1. AsSeS [C2/m]: r2SCAN with spin–orbit coupling (remark: The undoped crystal's own electrons and holes change the coefficient by 10 μV/K or more up to 10¹⁹ per cm³ at 600 K and up to 10²⁰ at 900 K, and the second set's often at heavier doping and lower temperature too. Those values, of which some even have their sign reversed, hang on the gap, and on giving electrons and holes the same relaxation time. r2SCAN usually makes a gap too narrow. HSE06 gives these bands a gap of 0.69 eV) σ/τ at zero doping and T = 300 K 0.0050 ×10¹⁸ per Ω m s, σ/τ at zero doping and T = 600 K 0.41 ×10¹⁸ per Ω m s, σ/τ at zero doping and T = 900 K 2.2 ×10¹⁸ per Ω m s